Calculated properties

When a C atom (bonded to 3 H and Si; C-Si 1.84 Å; one of 2 alike) of intact adsorbed SiMe3(NMe2) on bare (10-10) face of beta-Si₃N₄ (θ = 0.76 nm⁻²) is calculated with r2SCAN ΔSCF on r2SCAN+rVV10 geometries (remark: not checked against measurements; a bond of the surface opens), the C 1s core-level shift relative to C bonded to 3 H and one Si in gas-phase SiMe3(NMe2) is 0.27 eV, the C 1s core-level shift in the initial-state approximation, referenced to C bonded to 3 H and Si in gaseous Me3SiNMe2 is 1.31 eV and the relaxation contribution to the C 1s XPS chemical shift (referenced to C with 3 H and one Si as bonded neighbors in TMSDMA vapor) is -1.04 eV.
We ran PBEsol on HSE06 geometries on a lithium substitutional on gallium next to an indium substitutional on gallium (Li_Ga–In_Ga) in wurtzite gallium nitride (space group P6₃mc) (charge 0, spin 1, about C1 symmetry, nucleus: Ga with 4 N at 1.93 to 1.95 Å, 3.32 Å from the atom with the most spin) (remark: the isotropic part lacks core polarization) and found that its ⁶⁹Ga isotropic hyperfine coupling is -34.4 MHz and its Ga-69 dipolar hyperfine constant A_dip (A∥ = A_iso + 2A_dip) is -1.04 MHz.
We ran HSE06 on a strontium substitutional on zirconium next to a carbon substitutional on oxygen (Sr_Zr–C_O) in monoclinic zirconia (space group P2₁/c) (ground-state structure at each charge state q) (remark: its two charges lie on unlike sites or axes; a charge isn't stable at this strain; not checked against measurements) and found that its CTL (+2/0) referenced to the valence band edge, +2% in-plane biaxial strain on (001) is 3.297 eV.
We ran transition-state theory on r2SCAN+rVV10 with PBEsol's prefactor on a single Hf adatom at a close-packed step on vicinal Ta(110) (remark: this method missed its lab check on barriers; the program warned about an electronic state; the slab's magnetism may be an artefact) and found that its hopping rate per path for step descent at 25 °C is 1.4e-16 s⁻¹, its hopping rate per path for step descent at 100 °C is 6.2e-11 s⁻¹, its hopping rate per path for step descent at 250 °C is 0.00017 s⁻¹ and its hopping rate per path for step descent at 400 °C is 0.62 s⁻¹.
When the band of the bend of OH bonded to Si (mixed with the bend of CH bonded to two C and Hf; Si-O stretch of OH bonded to Si; the lower in wavenumber of 2 such; one mode per cell) at the reacting site before the step O-Hf(C5H5)2Cl* + H2O → O-Hf(C5H5)2(OH)* + HCl (earlier: HfCp2Cl2 binds at O-H and loses Cl as HCl) on α-cristobalite SiO2(101) with 4.9 single silanols per nm² (1.6 nm² cell) is calculated with r2SCAN+rVV10, the relative contribution of the named vibration to the band is 48 %.
When the surface reaction HCOOH* → CHOH* + O* over Ir(111) in the presence of 1.9 adsorbed acac groups per nm² (1.61 nm² cell, acac: acetylacetonate) is calculated with harmonic transition-state theory on rev-vdW-DF2 (remark: this method missed its lab check on clean surfaces' barriers; any barrier to entering the layer is left out), the log10(reaction probability per collision from the gas) at 300 °C, site blocking by the layer ignored is -6.5.
We ran r²SCAN on an In atom (with a share of the trapped electrons; neighbours O at 2.15, 2.15, 2.23 and 2.34 Å; nearest metal Zn at 2.70 Å; 2.08 Å from the defect) at an O vacancy (charge 0; the missing O was bonded to 2 In and 1 Zn; nearest metals Zn at 1.2 Å, In at 1.9 Å, In at 2.1 Å, Zn at 3.2 Å and Zn at 3.4 Å) in amorphous In-Zn oxide (In:Zn = 1:3) (remark: not checked against measurements; a learned potential made the glass; with the core hole its sign may differ) and found that its initial-state chemical shift of the In 1s binding energy from its mean in the defect-free film is 0.48 eV and its initial-state In 1s core-level shift (CLS) from the same atom's binding energy in the pristine structure is 0.30 eV.
We ran rev-vdW-DF2 on atomic O adsorbed on Ru(0001) precovered with 1.3 cod per nm² (1.59 nm² cell, cod: 1,5-cyclooctadiene) and found that its shortest O-Ru distance (adsorbate O, surface Ru) is 2.00 Å.
We ran HSE06 ΔSCF on r2SCAN+rVV10 geometries on a C atom (in C4H10AlO; bonded to 3 H and Al) of the adsorbed product of the step O-H* + AlMe2(OiPr) → O-AlMe(OiPr)* + CH4 on chlorinated α-Al2O3(0001), with 5.1 terminal Cl and 5.1 bridging OH per nm² (coverage 0.73 per nm²) (remark: not checked against measurements; the product may have lower forms) and found that its C 1s BE shift from the gas-phase DMAI value for C with bonds to 3 H and Al is 0.03 eV.
We ran r2SCAN-D4/SMD//B3LYP-D4 on the AlCl₂(H₂O)-SbH₂ + H₂O₂ reaction in water (Al–Sb bond oxidation, cluster model of AlSb) (1 M etchant, +3 explicit H2O, multi-step oxidation) (remark: this method missed its lab check; includes the metal's uptake of water; the metal may hold too few waters) and found that its free energy of the pre-reaction complex with respect to the isolated reactants at 25 °C is -5.1 kJ/mol, its Gibbs free energy change at 25 °C from the separated reactants to transition state 1 (Al-O bond-forming step) is 12.9 kJ/mol, its G_rel of the intermediate after coordination of a new non-water ligand to the metal and before bond cleavage (25 °C, reference: separated reactants) is 0.6 kJ/mol, its G_rel of TS2 (Sb–O formation, Al–Sb and O–O scission, H-transfer, 25 °C, zero at isolated reactants) is -4.4 kJ/mol and its relative Gibbs energy of the post-reaction complex (25 °C, separated reactants as zero) is -441.2 kJ/mol.
When a Zn atom (bonded to 4 O; 3.78 Å from the defect) at an O vacancy (charge 0; the missing O was bonded to 1 Ga and 3 Zn; nearest metals Zn at 1.4 Å, Zn at 1.8 Å, Zn at 1.8 Å, Ga at 3.2 Å and Zn at 3.2 Å) in amorphous Ga-Zn mixed oxide with a molar Ga-to-Zn ratio of 1:2 is calculated with r²SCAN (remark: not checked against measurements; a learned potential made the glass; includes a lasting rearrangement of the glass; with the core hole its sign may differ), the initial-state chemical shift of the Zn 1s binding energy from its mean in the defect-free film is -0.22 eV and the initial-state Zn 1s core-level shift (CLS) from the same atom's binding energy in the pristine structure is 0.21 eV.
When an ordered monolayer of the thiol C11H22S (R-SH → RS* + H*, R = undec-10-enyl, H* on a surface anion) on adsorbate-free AlN(10-10) (grafting density 3.24 molecules/nm², 1 per simulation cell) is calculated with rev-vdW-DF2 (remark: this kind of calculation missed its lab check; such changes were mostly too negative), the work function change upon coating (vacuum level shift, no band bending) is -0.64 eV.
We ran HSE06 ΔSCF on an O atom (bonded to 2 Ge at 1.75 to 1.76 Å with an angle of 121°; 2.1 Å from the defect's centre; 0.7 Å into the amorphous GeO2 from the interface) at a Ge dangling bond (backed by two O and one Ge) with added F (charge 0; 1.7 Å into the amorphous GeO2 from the interface) in a stack of GeO2 on Ge(001) (model 2) (remark: atoms' shifts narrowly missed their lab check; one small model of the interface) and found that its O 1s core-level shift with respect to the mean binding energy in the interior of a-GeO₂ without the defect is -0.91 eV.
We ran DD-RSH-CAM + a hydrogenic model with r2SCAN's band mass on a hafnium substitutional on lead (Hf_Pb) in galena (lead sulfide) (space group Fm-3m) (remark: spin-orbit coupling matters here, and is left out; less sure for a partly filled d or f shell; this method missed its lab check) and found that its (2+/1+) thermodynamic transition level above the valence band edge is 0.59 eV, its (2+/1+) thermodynamic transition level below the conduction band edge is 0.00 eV, its (1+/0) thermodynamic transition level above the valence band edge is 0.59 eV and its (1+/0) thermodynamic transition level below the conduction band edge is 0.00 eV.
When the reaction AlH3I* + Cu* → AlH2I* + CuH* on Al/Cu-terminated θ-CuAl2(101) is calculated with optB88-vdW//rev-vdW-DF2 (remark: this method puts whole depositions too far uphill), the reaction energy E_rxn, non-interacting separate adsorbates is -0.14 eV.
We ran r²SCAN on an O atom (bonded to 1 Ga and 2 Zn; 2.30 Å from the defect) at an O vacancy (charge +2; the missing O was bonded to 2 Ga and 2 Zn; nearest metals Ga at 2.2 Å, Zn at 2.4 Å, Ga at 2.4 Å, Zn at 2.7 Å and Zn at 2.8 Å) in amorphous Ga-Zn mixed oxide with a molar Ga-to-Zn ratio of 2:1 (remark: such values missed their lab check; a learned potential made the glass) and found that its ¹⁷O quadrupole coupling C_Q (eQV_zz/h) is 5.44 MHz and its η (EFG) is 0.07.
We ran PBE0-D3(BJ)//ωB97X-D3(BJ) on the product complex (PC) for the ligand exchange SiCl₂(CH₂CH₃)₂(g) + Zn(C₂H₅)₂(g) → SiCl(CH₂CH₃)₃(g) + Zn(C₂H₅)Cl(g) (calculated as a singlet) (remark: not checked against measurements) and found that its ΔH(298 K) relative to separated reactants is -99.0 kJ/mol.
When the etch step (*Ge)GeHCl2 + HF(g) + H2O(g) → *GeH + GeHCl2F(g) + H2O(g) (HF breaking the last Ge-Ge back bond, with H2O as the proton's relay) on H/Ge(111) at a coverage of one H on every top-layer Ge atom (lateral cell size: 1.25 nm²) is calculated with r2SCAN+rVV10, the change in outward dipole moment per cell after the reaction step and removal of any gaseous product, relative to the surface before the step is 0.30 e Å.
When a shorted capacitor of monoclinic (P21/c) ZrO2 (001) between RuAl(110) electrodes (8 cation planes thick, clamped to the polar phase's lattice, twofold axis a along the polar phase's long axis, CsCl-type RuAl strained to fit the film, abrupt single-domain model) is calculated with r2SCAN+rVV10 (remark: not checked against measurements), the out-of-plane E-field magnitude inside the film is 0.5 MV/cm.
When a germanium substitutional on titanium (Ge_Ti) in anatase (titanium dioxide) (N↑ − N↓ equivalent to 1 μB at q = +1 and 0 μB at q = 0) is calculated with r²SCAN (remark: one charge would lose its carrier to a band; such barriers missed their lab check, and real ones can be far lower), the ΔE_b for electron capture, q = +1 (classical, from potential energy curves along the configuration coordinate) is 0.41 eV.
When the reaction SiH3Cl* → SiH2Cl* + H* on Co/Si-terminated CoSi(100) precovered with 4.3 PF3 per nm² (1.17 nm² cell) is calculated with RPBE//rev-vdW-DF2 (remark: it may split as it lands), the forward activation barrier from the adsorbed reactant is 0.20 eV.
We ran LC-ωPBE-D3(BJ)/SMD//B3LYP-D4 on the aqueous cleavage of the Si-Ge bond of SiH(OH)2-GeH3 (a cluster model of SiGe) by water (helped by H3PO4) (3 further explicit waters, etchant at 1 mol/L, associative path) (remark: this method missed its lab check; the change with temperature is unreliable; ωB97M-V's barriers for Ge and SiGe are far above those from measured etch rates) and found that its base-10 logarithm of the per-bond Eyring rate in s⁻¹ at 80 °C and an etchant concentration of 1 mol L⁻¹ is -3.8 and its base-10 logarithm of the per-bond Eyring rate in s⁻¹ at 160 °C and an etchant concentration of 1 mol L⁻¹ is -2.7.
We ran HSE06 on B on Si's site next to interstitial Ni in diamond cubic Si (space group Fd-3m) (charge 0, spin 1/2, about Cs symmetry, nucleus: Si with 4 Si at 2.35 to 2.37 Å, 4.68 Å from the atom with the most spin) and found that its integrated spin magnetization in the atom's Voronoi volume is 0.015 electrons, its s-projected spin magnetization within the atom's PAW sphere is 0.001 electrons and its integrated p spin density inside the atomic PAW sphere is 0.006 electrons.
We ran harmonic transition-state theory on RPBE//rev-vdW-DF2 on the reaction H2O* → OH* + H* on Si-terminated NiSi2(111) precovered with 15.6 Si per nm² (1.15 nm² cell) (remark: the surface itself rearranges) and found that its log10(k_1/s⁻¹), forward step, T = 200 °C is 5.5, its log10(k_1/s⁻¹), forward step, T = 300 °C is 6.4, its log10(k_1/s⁻¹), forward step, T = 400 °C is 7.0 and its reactive sticking coefficient at 300 °C (log10) is -8.4.
When (100) cleavage with H occupying interstitial sites on the fracture plane in molybdenum (Mo) (space group Im-3m) (H coverage 5.03 atoms nm⁻² or 1 per 2 primitive 1×1 cells, no net cell charge, cleavage through a 1.58 Å interlayer gap, H on the relaxed free surface after separation) is calculated with r²SCAN (remark: r2SCAN probably overstates the clean faces' magnetism), the H Bader charge is -0.47 e, the nearest H–Mo separation is 1.911 Å and the H height above the topmost host atom is 1.43 Å.
We ran ωB97X-D3(BJ) on the transition state for the gas-phase protolysis reaction Ga(C₂H₅)(OH)₂ + H₂O → Ga(OH)₃ + C₂H₆ (singlet reaction channel) and found that its imag. freq. (abs. value) is 1445 cm^-1, its Ga–H bond length (additional bond between the reactants) is 1.83 Å, its MBO(Ga–H) for the additional bond between reactants 1 and 2 is 0.13 and its Hirshfeld charge of the first reactant fragment is 0.02 e.
We ran PBEsol on r2SCAN geometries on one impact of a neutral 50 eV Ar atom on m-HfO₂(-111) fluorinated to 18.3 F atoms/nm² (perpendicular incidence, target point 0.1 Å from the highest Hf, line 0.54 Å from F lying 1.8 Å above the top and 0.10 Å from Hf lying at the top, substrate at 0 K) (remark: not checked against measurements; one trajectory, not a mean) and found that its net energy change of the relaxed slab plus any departed species at rest, relative to the pristine slab and the free projectile is 8.02 eV.
We ran r2SCAN+rVV10 on initially bare CoSi2(111), ending in a Si-Co-Si trilayer, after adsorbing 3.6 S per nm² (1.10 nm² cell) (remark: a rebuilt layer, which a real surface needn't reach) and found that its mean Bader charge of added S bonded to 2 Si is -1.27 e and its mean length of the S-Si bonds formed by added S with Si coordination number 2 is 2.159 Å.
We ran rev-vdW-DF2 on the band of the bend of OH bonded to Ga and In (mixed with the torsion of OH bonded to Si; bend of OH bonded to two Zn; the 3rd highest in wavenumber of 5 such; 2 modes per cell) at the reacting site after the step O-SiH2(NEt2)* + H2O → O-SiH2(OH)* + HNEt2 (earlier: SiH2(NEt2)2 binds at O-H and loses NEt2 as HNEt2) on amorphous InGaZnO₄ with 6.9 OH/nm² (slab model with a cell area of 1.2 nm²) (remark: not checked against measurements; one small patch, and a learned potential made the glass; the product may have lower forms) and found that its IR intensity per cell with the field normal to the surface is 19 km/mol.
When a Si vacancy near the interface of Al2O3 on 4H-SiC(0001) (0.8 Å into the 4H-SiC from interface 1, the Si face, (0001), of 4H-SiC against Al2O3, at a site bonded to 3 C + 1 O, Fermi level at the VBM of 4H-SiC, against Si) is calculated with r²SCAN (remark: one site in one model; includes a wider rearrangement of the stack; not checked against measurements), the E_f (q = -2) is 10.30 eV.
When V substituting for Ir at the (110) antiphase boundary in IrAl (space group Pm-3m) (R = 1/2[1-11], after in-plane sliding away from the ideal structure) is calculated with r²SCAN, the μ(V) at the nearest site to the fault plane is 2.24 μ_B and the magnetic moment of the vanadium atom at a site remote from the fault plane is 2.23 μ_B.
When a phosphorus interstitial (Pᵢ) in zinc-blende gallium arsenide (space group F-43m) (charge state -1) is calculated with HSE06 (remark: from a small supercell, whose images affect the defect strongly), the nearest-neighbor P–As distance is 2.26 Å, the P–As stretching force constant for the nearest As atom is 10.9 eV/Å², the nearest-neighbor P–Ga distance is 2.26 Å, the P–Ga stretching force constant for the nearest Ga atom is 10.0 eV/Å², the interatomic distance r_P–Ga (2nd nearest Ga) is 2.31 Å and the radial P–Ga force constant k_r (2nd closest neighbouring Ga atom) is 8.5 eV/Å².